We ran r2SCAN meta-GGA on the (111) facet of Al20Cr2Y [Fd-3m] (3 Al termination above CrAl3) and found that its work function is 4.39 eV.